Calculations on a (101)-oriented Zr4PtGa surface (P4/mcc, #124) (6.3 Å thick layer) with r2SCAN meta-GGA yield a density of electronic states g(E) within roughly 0.2 eV on either side of the Fermi level of 1.159 states/eV per atom. Calculations on the (001) surface of TaNb2Ge6 (C222) (20.2 Å film) with r2SCAN+D3(BJ) yield a density of electronic states g(E) within roughly 0.2 eV on either side of the Fermi level of 0.521 states/eV per atom.